Simulation summary

bare Ru(0001), reaction HfCp(NMe2)3 → Hf(C5H5)(NMe2)2* + NMe2* (HfCp(NMe2)3 = (cyclopentadienyl)tris(dimethylamido)hafnium) at a full inhibitor layer of hexanethiol (bound by HexSH → C6H13S* + ½ H2; 5.7 per nm²), less one molecule per cell,, 1.57 nm² cell, gas at 10 Pa by transition-state theory on r2SCAN+rVV10 (remark: not checked against measurements; a structure isn't fully relaxed; from a constrained structure, not a true saddle; the inhibitors move aside, over an unknown barrier; with estimated vibrations) => log10 of the prefactor of the reaction from the adsorbed state in s⁻¹ (250 °C) 8.4, log10 of the rate constant of the reaction from the adsorbed state in s⁻¹ (250 °C) -41.3
a-SiO₂ (4.1 OH/nm²), reaction O-H* + Hf(MeCp)2Me(OMe) → O-Hf(MeCp)2(OMe)* + CH4 (Hf(MeCp)2Me(OMe) = methoxo(methyl)bis(methylcyclopentadienyl)hafnium) at a full inhibitor layer of trimethoxy(propyl)silane (bound by Si(nPr)(OMe)3 + H* → SiC5H13O2* + CH4O; 2.8 per nm²), 1.45 nm² supercell, gas pressure 10 Pa by transition-state theory on r2SCAN+rVV10 (remark: not checked against measurements; a structure isn't fully relaxed; from a constrained structure, not a true saddle; one patch of a glass that a learned potential made; the slab has a lower form; with estimated vibrations) => log10 of the prefactor of the reaction from the adsorbed state in s⁻¹ (250 °C) 11.2, log10 of the rate constant of the reaction from the adsorbed state in s⁻¹ (250 °C) -27.9
clean (100)-oriented TiN surface, reaction HBpin → C6H12BO2* + H* (by C-H scission, with the H going to the surface's N; HBpin = pinacolborane), 1.16 nm² supercell, gas pressure 10 Pa by transition-state theory on r2SCAN+rVV10 (remark: this method missed its lab check on sticking probabilities; with estimated vibrations) => log10 of the prefactor of the reaction from the adsorbed state in s⁻¹ (250 °C) 14.0, log10 of the rate constant of the reaction from the adsorbed state in s⁻¹ (250 °C) 1.1
bare W(110) slab, reaction HfCl4 → HfCl3* + Cl* at a full inhibitor layer of butylamine (bound by BuNH2 → C4H10N* + ½ H2; 6.1 per nm²), less one molecule per cell,, 1.48 nm² supercell, gas pressure 10 Pa by transition-state theory on r2SCAN+rVV10 (remark: not checked against measurements; from a constrained structure, not a true saddle; the inhibitors move aside, over an unknown barrier; the top may be a constrained point on the way into the layer; with estimated vibrations) => log10 of the prefactor of the reaction from the adsorbed state in s⁻¹ (250 °C) 12.1, log10 of the rate constant of the reaction from the adsorbed state in s⁻¹ (250 °C) -7.6
a-Si₃N₄ surface bearing 4.3 NH₂ groups and 4.3 NH groups per nm², reaction Mo(CO)6 → MoC6O6(NH2)* (in which the surface's Si-N bond parts, with what it took from the surface in brackets) at a full inhibitor layer of 2,2,6,6-tetramethyl-3,5-heptanedione (enol) (bound by Hthd + NH2* → C11H19O2* + NH3; 1.7 per nm²), 1.16 nm² supercell, gas pressure 10 Pa by transition-state theory on r2SCAN+rVV10 (remark: not checked against measurements; from a constrained structure, not a true saddle; its edge-sharing tetrahedra may be unusually reactive; one patch of a glass that a learned potential made; the slab has a lower form; with estimated vibrations) => log10 of the prefactor of the reaction from the adsorbed state in s⁻¹ (250 °C) 12.2, log10 of the rate constant of the reaction from the adsorbed state in s⁻¹ (250 °C) -31.4